Simulation summary

1. AgRbTe (#129): PBEsol (remark: without LO-TO splitting) top zone-centre optical mode 116 1/cm